ordered Cs0.5K0.5HS (Pm), -2% equibiaxial strain in (100) | r2SCAN meta-GGA | unit-cell parameter a 4.661 angstrom | cell length b 5.235 angstrom | lattice parameter c 6.868 angstrom | density 2.420 g/cm3 | avg. NN distance rNN 1.893 angstrom | minimum first-shell distance around S 1.344 angstrom
CsMgBeCl5 (P1) | optPBE-vdW (remark: doubtful: it relaxed to a cell whose proportions differ from the given one's by over 8%) | calculated VBM–CBM gap 5.3 eV
ordered MgS0.5Se0.5 (R-3m), -1% equibiaxial strain in (0001) | MACE-MPA-0 (machine-learned potential) | V/N 19 Å^3/atom
ordered In0.5Al0.25Ga0.25Se (P1), +0.8% equibiaxial strain in (001) | r2SCAN meta-GGA | mean high-frequency relative permittivity 8.295 | direction-averaged n(0) 2.880